First-principles data

| Compound | Case | Functional | Remark | Log10 of the reaction probability per collision from the gas (300 °C, if the layer doesn't block it) |
|---|---|---|---|---|
| the reaction CH3CH(CH3)OH* → CH3CH(CH3)O* + H* on Mo(110) precovered with 2.3 acac per nm² | 1.75 nm² cell, acac: acetylacetonate | harmonic transition-state theory on r2SCAN+rVV10//rev-vdW-DF2 | the same calculation in rev-vdW-DF2 missed its lab check on clean surfaces' barriers; the layer has a lower arrangement that the search missed; any barrier to entering the layer is left out; may be too fast, as any rise to the separated fragments isn't counted | 0.0 |
| RhCl(CO)₂(a) → Rh(CO)₂(a) + Cl(a) on the Rh(211) surface with a preadsorbed oxygen density of 7.5 atoms/nm² | lateral cell area: 1.07 nm² | harmonic transition-state theory on rev-vdW-DF2 | this method missed its lab check on clean surfaces' barriers; the barrier may be too high, as the path starts above the reactants' lowest state; the layer rearranges into a higher form than its reference, and a lower one may exist; may be too fast, as any rise to the separated fragments isn't counted | 0.0 |